First-principles data

| formula | space group | case | functional | remark | result |
|---|---|---|---|---|---|
| Fe4V2GeSi | No. 47 | - | r²SCAN | - | formation energy -0.25 eV/atom |
| VF2 | No. 31 | temperature: 300 | Boltzmann equation in PET-OMat, on a structure that the potential relaxed and DFT didn't | - | mean width of the phonons, as a share of their frequency, at 300 K by the Boltzmann equation in a learned potential 1.20 %; share of the lattice thermal conductivity that is tunnelling between modes at 300 K by the Boltzmann equation in a learned potential 5.00 %; share of the heat-carrying phonons' scattering that is by four-phonon collisions at 300 K by the Boltzmann equation in a learned potential 9.0 %; free path beyond which half of the heat is carried at 300 K by the Boltzmann equation in a learned potential 23.8 nm |
| K8Bi3Ta5O24 | R3 | - | G0W0 with spin-orbit coupling | - | calculated band gap 3.88 eV |
| ZnHgSi2As3P | No. 1 | - | HSE06, on the structure from r2SCANh, of the electrons alone, at long wavelengths | - | refractive index in HSE06 3.347; birefringence in HSE06 0.033 |
| YLaCS | No. 160 | (10-17) slab | r²SCAN | - | surface energy 1.00 J/m2 |
| YBC5 | No. 38 | (100) slab | r²SCAN | - | surface energy 1.27 J/m2 |
| BeNiY2Si2 | No. 25 | spin-orbit: if heavy | isotropic Eliashberg theory in r2SCAN | - | superconducting temperature by isotropic Eliashberg theory in r2SCAN, with any correction for spin-orbit coupling 0.0 K |
| MoCuO2 | No. 166 | - | r2SCAN+U | - | largest atomic moment 1.78 μB; magnetisation 0.00 T; lead of parallel spins over the best other order -34 meV per magnetic atom |
| MgMnC2O6 | No. 148 | temperature: 300 | Boltzmann equation in r2SCAN+U | without scattering by spins | mean lattice thermal conductivity at 300 K by the Boltzmann equation in r2SCAN+U 8.53 W/(m K); lattice thermal conductivity in r2SCAN+U at 300 K in the worst direction 7.60 W/(m K); ratio of the best direction's lattice thermal conductivity to the worst's at 300 K by the Boltzmann equation in r2SCAN+U 1.19 |
| Cu3CoAl2O6 | C2/m | (13-1) surface, no spin | r²SCAN | - | ionization potential 4.87 eV |
| Au5Na3S4 | No. 68 | - | r²SCAN | - | shear modulus 9 GPa; Young's modulus 26 GPa |
| Zn2GeP2Te | No. 119 | - | r2SCAN+rVV10 | - | density 4.89 g/cm³; energy above competing phases 66 meV/atom; cohesive energy 3.14 eV/atom |